First-principles data

HSE06 hybrid DFT predicts that N on O's site with added H near the interface of amorphous SiO2 on β-Ga2O3(-201) (interface 1, 3.1 Å deep in β-Ga2O3) (remark: one site in one model; the passivant doesn't stay bonded at the defect; this method missed its lab check) has a charge transition level (CTL) +2/0 with the β-Ga2O3 VBM set to zero of 1.13 eV.
TASK predicts that C on O's site with added H near the interface of amorphous Al2O3 on β-Ga2O3(-201) (interface 1, 3.4 Å deep in β-Ga2O3) (remark: one site in one model; the passivant doesn't stay bonded at the defect; includes a wider rearrangement of the stack; an unsure charge correction; the same calculation in HSE06 missed its lab check) has a charge transition level (CTL) +5/+3 with the β-Ga2O3 VBM set to zero of 1.47 eV.